According to DFT (LDA), trigonal HgZn$_{5}$S$_{6}$ (space group P3m1) has a calculated widest DOS gap near the Fermi level E$_{F}$ of 0.763 eV and a calculated energy gap between occupied and unoccupied states of 0.763 eV. According to rVV10, a two-dimensional structure of monoclinic TiSnSe$_{4}$ (space group C2/m) (thickness of 4 layers) has a vacuum work function of 5.9 eV. According to SCAN0, Mg4Te3SO16 (space group P-43m) (remark: doubtful: it includes the strain energy of another functional's geometry) has a ΔE$_{mix}$ vs. F-43m MgSO$_{4}$ and F-43m MgTeO$_{4}$ of 10.07 meV per atom. According to PET-OMat-S (machine-learned potential), a Mg-on-In substitution (site 3 of 4) in tetragonal In$_{3}$AsSb$_{2}$ (space group P-4m2) (1-in-12 replacement) has an energy of substitution of 0.0 eV. At the DFT-PBEsol level, a neutral vacancy on the Pt sublattice in cubic Ra$_{2}$ScPtO$_{6}$ (space group Fm-3m) (40-atom host supercell, chemical potentials taken from the elemental phases) shows a formation energy E$_{f}$ of 8.0 eV. According to DFT-r2SCAN, orthorhombic Ge$_{2}$Te$_{2}$S(100) surface (space group Cmc2$_{1}$) (7.7 Å thick layer) has a vacuum work function of 5.2 eV. At the DFT-PBEsol level, orthorhombic ZrMoSi(001) surface (space group Pnma) (12.3 Å thick layer) shows a vacuum work function of 4.2 eV. According to DFT-PBEsol, monoclinic Rh$_{4}$Co(001) surface (space group C2/m) (5.6 Å thick layer) has a vacuum work function of 5.0 eV. At the HISS level, orthorhombic MgPdF$_{4}$ (space group Cmmm) (remark: doubtful) shows a calculated lowest direct band-gap energy E$_{dir}$ of 2.395 eV. At the DFT-r2SCAN level, a neutral phosphorus vacancy defect (Vac(P)) (site 5 of 7) in Al5 Ga1 In1 P7 (space group R3m, no. 160) (42-atom cell) shows a calculated energy gap between occupied and unoccupied states of 0.120 eV. According to HISS, monoclinic Na$_{4}$H$_{12}$N$_{8}$C$_{8}$O$_{11}$F (space group Cm) (remark: doubtful) has a calculated widest DOS gap near the Fermi level E$_{F}$ of 2.924 eV. According to DFT-r2SCAN, tetragonal Y$_{5}$SnSe$_{4}$(100) surface (space group I4/m) (9.2 Å thick layer) has a vacuum work function of 2.9 eV.